DFT results

non-spin-polarized r2SCAN+rVV10//rev-vdW-DF2 run on H-transfer step from adsorbed CH2CCH to the Rh(100) surface, CH2CCH* → CHCCH* + H* (remark: the same calculation in rev-vdW-DF2 missed its lab check; these minima needn't be the lowest) finished: ΔE‡_fwd relative to the local minimum adjoining the TS on the reactant side = 0.793 eV, reverse activation barrier from the local minimum immediately after the transition state = 0.585 eV